Simulation summary

individual In atom on the (111) surface of Rh by transition-state theory on r²SCAN+rVV10 with PBEsol's prefactor (remark: this method missed its lab check on barriers; the slab's magnetism may be an artefact; only a scale, as the barrier is under 3 kT) → adatom hop rate per path along the easy diffusion direction at 100 °C 9.9e+10 s⁻¹, adatom hop rate per path along the easy diffusion direction at 250 °C 2.1e+11 s⁻¹, adatom hop rate per path along the easy diffusion direction at 400 °C 3.1e+11 s⁻¹
individual Re atom on the (111) surface of Cu by transition-state theory on PBEsol with r²SCAN+rVV10's prefactor (remark: the same calculation in r2SCAN+rVV10 missed its lab check on barriers; only a scale, as the barrier is under 3 kT) → adatom hop rate per path along the easy diffusion direction at 25 °C 9.5e+11 s⁻¹, adatom hop rate per path along the easy diffusion direction at 100 °C 1e+12 s⁻¹, adatom hop rate per path along the easy diffusion direction at 250 °C 1e+12 s⁻¹, adatom hop rate per path along the easy diffusion direction at 400 °C 1.1e+12 s⁻¹
individual Mg atom on the (0001) surface of Zr by transition-state theory on r²SCAN+rVV10 with PBEsol's prefactor (remark: this method missed its lab check on barriers; the slab's magnetism may be an artefact; only a scale, as the barrier is under 3 kT) → adatom hop rate per path along the easy diffusion direction at 25 °C 6.9e+11 s⁻¹, adatom hop rate per path along the easy diffusion direction at 100 °C 9.1e+11 s⁻¹, adatom hop rate per path along the easy diffusion direction at 250 °C 1.2e+12 s⁻¹, adatom hop rate per path along the easy diffusion direction at 400 °C 1.5e+12 s⁻¹
one tin atom adsorbed on a 1T-phase PtSe₂ monolayer by transition-state theory on PBEsol with r²SCAN+rVV10's prefactor (remark: the same calculation in r2SCAN+rVV10 missed its lab check on barriers) → adatom hop rate per path along the easy diffusion direction at 25 °C 7.4e+08 s⁻¹, adatom hop rate per path along the easy diffusion direction at 100 °C 3.6e+09 s⁻¹, adatom hop rate per path along the easy diffusion direction at 250 °C 2.2e+10 s⁻¹, adatom hop rate per path along the easy diffusion direction at 400 °C 5.9e+10 s⁻¹